chalcopyrite ZnSiAs2 in I-42d, Cd substituting for Zn, 1 in 8 by RS-DDH => calculated max. energy gap near E_F 1.561 eV, calculated ε(lowest unoccupied) − ε(highest occupied) 1.561 eV [observed: undoped ZnSiAs2 (chalcopyrite, I-42d): band gap = 1.7 eV (298 K)]
CuIrGeS4 in No. 74, neutral iridium-on-germanium antisite defect (Ir_Ge), 28-atom supercell by DFT-PBEsol => calculated max. energy gap near E_F 0.685 eV, calculated ε(lowest unoccupied) − ε(highest occupied) 0.000 eV